First-principles data

Task: estimate the HSE06+D3 result for PNBrCl in Cm (superlattice, 1/1 stacking).
Answer: mean distance from Cl to its nearest neighbour 1.996 Å and mean distance from Br to its nearest neighbour 2.181 Å